Computed values

the reaction PFO* → PO* + F* on Co(0001) / rev-vdW-DF2 / P–F distance in the transition state, breaking bond 2.35 Å / TS imaginary mode frequency with a frozen slab (absolute value) 173 cm-1 / net adsorbate charge at the transition state from Bader analysis -0.68 e / zero-point vibrational energy correction to the forward reaction barrier -0.04 eV